formula	space group	system	theory	remark	defect formation enthalpy ΔH_f [eV]
Mg2SeI2	-	neutral magnesium vacancy in a sheet, 35-atom cell, from the pure elements	DFT-PBEsol	-	4.56
tetragonal Sr4YSe5	I4/m	neutral strontium vacancy, 30-atom cell, from the pure elements	PET-OMat-S (machine-learned potential)	-	1.45
monoclinic strontium pyroniobate (Sr2Nb2O7)	C2/m	neutral oxygen vacancy (2-fold site), 33-atom cell, from the pure elements	DFT-HSE06	-	5.60
HfI3	P-31m	neutral Hf vacancy, 24-atom cell, I-rich	rVV10	-	-4.62
orthorhombic Ga4Al3P7	Imm2	neutral phosphorus vacancy (site 1 of 4), 28-atom cell, from the pure elements	mBEEF	doubtful: it includes the strain energy of another functional's geometry	4.40
trigonal Hf2ZrSn2Se10	P-3m1	neutral selenium vacancy (site 4 of 5), 45-atom cell, from the pure elements	r2SCAN+rVV10	doubtful: it includes the strain energy of another functional's geometry	3.50
In5As2Sb3	C2/m	neutral Sb vacancy (site 1 of 2), 30-atom cell, from the pure elements	MACE-MPA-0 (machine-learned potential)	-	-0.04
cubic Sc3TlB	Pm-3m	neutral scandium vacancy, 35-atom cell, from the pure elements	DFT-HSE06	doubtful: it includes the strain energy of another functional's geometry	4.20